First-principles data

compound & symmetry & theory & remark & result \\
\hline
Ge1 P4 Si1 Zn2 & I$\bar{4}$ & r2SCAN meta-GGA & - & hole mass (harmonic mean over directions) 0.293 m_e \\
TiSi2C3 & P3m1 & vdW-DF-cx & - & hole mass (harmonic mean over directions) 0.820 m_e \\
Hf2 Pt1 S4 Se2 & P3m1 & r2SCAN+D3(BJ) & - & hole mass (harmonic mean over directions) 1.566 m_e \\
S1 Se3 Sn5 Te1 & R3m & TM & doubtful: the gap is so narrow that the bands may be inverted & hole mass (harmonic mean over directions) 0.317 m_e \\
O8 Sb1 V1 Y2 & I$\bar{4}$m2 & GGA-PBEsol & - & hole mass (harmonic mean over directions) 4.266 m_e; shear modulus (Hill average) 48.54 GPa; Young's modulus (Hill average) 129.9 GPa; elastic constant C11 227.3 GPa; elastic constant C12 58.73 GPa \\
Al1 As1 S1 Zn1 & R3m & GGA-PBEsol & - & hole mass (harmonic mean over directions) 0.265 m_e; shear modulus (Hill average) 36.88 GPa; Young's modulus (Hill average) 94.65 GPa; elastic constant C11 129.0 GPa; elastic constant C12 47.28 GPa \\
Al1 As1 Ga1 In1 P2 & Cm & DFT-LDA & - & hole mass (harmonic mean over directions) 0.171 m_e \\
As2OSe2 & P21 & rVV10 & - & hole mass (harmonic mean over directions) 0.159 m_e; shear modulus (Hill average) 14.12 GPa; Young's modulus (Hill average) 35.38 GPa; highest zone-centre vibration of the computed cell 666.6 cm⁻¹; Poisson's ratio (Hill average) 0.253 \\
Br5 Cl1 Cs2 Po1 & I4mm & GGA-PBEsol & doubtful & hole mass (harmonic mean over directions) 1.595 m_e \\
Ag2 Ca2 F2 Se1 Te1 & P4mm & TASK & doubtful & hole mass (harmonic mean over directions) 0.734 m_e \\
Ca6 S5 Se1 & P$\bar{6}$2m & DFT-LDA & - & hole mass (harmonic mean over directions) 0.431 m_e; shear modulus (Hill average) 40.95 GPa; Young's modulus (Hill average) 102.0 GPa; elastic constant C11 112.9 GPa; elastic constant C12 46.59 GPa \\
scandium indium gallium nitride Sc$_3$InGaN$_5$ & Imm2 & GGA-PBEsol & doubtful & hole mass (harmonic mean over directions) 0.453 m_e \\
MgGa2SnO6 & P-3m1 & r2SCAN+D3(BJ) & doubtful: two programs disagree under rVV10 & hole mass (harmonic mean over directions) 1.318 m_e \\
ZnIn2S2Te2 & P1 & optB86b-vdW & - & hole mass (harmonic mean over directions) 0.247 m_e \\
Cl3 I1 Pb1 Tl2 & Cm & r2SCAN meta-GGA & doubtful: it relaxed to a cell whose proportions differ from the given one's by over 8% & hole mass (harmonic mean over directions) 1.453 m_e; highest zone-centre vibration of the computed cell 186.4 cm⁻¹ \\
As2 Ga2 In1 P1 & Cm & LMBJ & - & hole mass (harmonic mean over directions) 0.210 m_e \\
lithium yttrium carbide LiYC & F$\bar{4}$3m & GGA-PBEsol & - & hole mass (harmonic mean over directions) 0.919 m_e; shear modulus (Hill average) 42.55 GPa; Young's modulus (Hill average) 111.0 GPa; elastic constant C11 212.8 GPa; elastic constant C12 35.59 GPa \\
In2SiGeS6 & Cm & DFT-LDA & doubtful & hole mass (harmonic mean over directions) 0.668 m_e \\
gold chromium selenide AuCrSe$_2$ & R3m & r2SCAN meta-GGA & doubtful: the gap is so narrow that the bands may be inverted & hole mass (harmonic mean over directions) 0.344 m_e \\
Br2 Cd1 Cl1 Cs1 & P2$_1$/m & WC & doubtful & hole mass (harmonic mean over directions) 4.375 m_e \\
Pb3Sn3Se2S4 & P1 & revTPSS & - & hole mass (harmonic mean over directions) 0.374 m_e \\
lithium yttrium telluride LiYTe$_2$ & P3m1 & WC & - & hole mass (harmonic mean over directions) 0.342 m_e \\
CaPdO3 & R-3 & GGA-PBEsol & doubtful & hole mass (harmonic mean over directions) 3.643 m_e \\
cesium rubidium lithium iodide CsRbLi$_4$I$_6$ & C2/m & PBEsol+D3(BJ) & - & hole mass (harmonic mean over directions) 0.674 m_e \\